Simulation summary

When an In atom (with a share of the trapped electrons; neighbours O at 2.10, 2.11, 2.12 and 2.51 Å; nearest metal Ga at 2.76 Å; 1.8 Å from the defect) at an O vacancy (charge 0; the missing O was bonded to 1 In, 1 Ga and 2 Zn; nearest metals Ga at 1.7 Å, In at 1.8 Å, Zn at 2.5 Å, Zn at 2.6 Å and Ga at 3.4 Å) in InGaZnO₄ quenched into the amorphous state at 270 K ps⁻¹ is calculated with r2SCAN ΔSCF (remark: not checked against measurements; a learned potential made the glass), the In 3d chemical shift in binding energy, referenced to the average of all In sites in the defect-free film is -0.37 eV.